r²SCAN+rVV10 predicts that KSn(SO4)F (P-1, triclinic) has a DOS effective mass of electrons m_de of 1.71 m0, a hole DOS mass of 1.47 m0, a smallest splitting between the lowest and next conduction bands near the conduction band minimum of 0.13 eV, an electron effective mass in the lightest direction of 0.90 m0, an electron effective mass in the heaviest direction of 1.87 m0 and an absolute CBM offset between spin channels of 0.00 eV. a calculation of effective masses (r²SCAN on HSE06+D3's structure, without spin-orbit coupling) gives wurtz-stannite CZSiS a DOS effective mass of electrons m_de of 0.30 m0, a hole DOS mass of 1.37 m0, an average hole effective mass of 1.14 m0, a smallest splitting between the lowest and next conduction bands near the conduction band minimum of 0.30 eV, an electron effective mass in the lightest direction of 0.21 m0 and an electron effective mass in the heaviest direction of 0.41 m0.